{"formula": "Br1 H1 I1 Tm1", "sg": "R3m", "xc": "r²SCAN+rVV10", "energy offset between the first and second valence bands [eV]": 0.03}
{"formula": "molybdenum aluminum silicide MoAlSi", "sg": "P3212", "xc": "r2SCAN", "C_abs/V of a small sphere in water (400–700 nm) [μm²/μm³]": 7.8, "C_abs/V of a small sphere in water (700–1350 nm) [μm²/μm³]": 4.2}
{"formula": "C15H15Br2NO4", "sg": "P-1", "xc": "r²SCAN+rVV10", "energy offset between the first and second valence bands [eV]": 0.17}
{"formula": "francium uranium fluoride Fr3UF7", "sg": "Cm", "xc": "r²SCAN+U", "atomic volume [Å³/atom]": 25.1}
{"formula": "manganese iron silicide MnFe3Si4", "sg": "R3", "xc": "r2SCAN", "atomic volume [Å³/atom]": 11.1}
{"formula": "intermetallic Y4Co3", "sg": "R-3m", "xc": "r2SCAN", "(ρλ)_max (worst transport axis) [×10⁻¹⁶ Ω m²]": 59.0}
{"formula": "Ge1 O5 Pt1 Sr1", "sg": "C2/c", "xc": "r2SCAN", "conduction-band density-of-states effective mass [m_e]": 1.0, "conduction band effective density of states N_c at 300 K [cm⁻³]": 2.7e+19, "energy difference between the first and second conduction bands [eV]": 0.53, "hole eff. mass [m_e]": 1.8, "density-of-states mass m_d* for holes [m_e]": 6.3, "VB effective density of states at 300 K [cm⁻³]": 3.9e+20}
{"formula": "magnesium iron oxide Mg2Fe7O12", "sg": "C2/c", "xc": "HSE06", "calculated E_g^dir [eV]": 1.46}
{"formula": "thallium bismuth iodide Tl3Bi2I9", "sg": "P21/c", "xc": "r²SCAN+rVV10", "number of 5p electrons per iodine atom in filled states": 5.2, "occupied I 5p band centre relative to the VBM [eV]": -1.38}
{"formula": "vanadium molybdenum gallium carbide VMoGaC", "sg": "P63mc", "xc": "r2SCAN", "logarithmic volume derivative of the magnetic moment": 6.95, "bulk modulus under hydrostatic loading [GPa]": 197}
{"formula": "LiNiF4", "sg": "C2/m", "xc": "r²SCAN+U", "E_f [eV/atom]": -2.34}
{"formula": "aragonite CaCO3", "xc": "r²SCAN + SOC", "valence-band spin-splitting energy [meV]": 0.00, "valence-band linear Rashba/Dresselhaus spin-splitting coefficient [eV Å]": 0.00, "spin-orbit-induced spin splitting in the conduction band [meV]": 0.00, "conduction-band spin-splitting coefficient α [eV Å]": 0.00}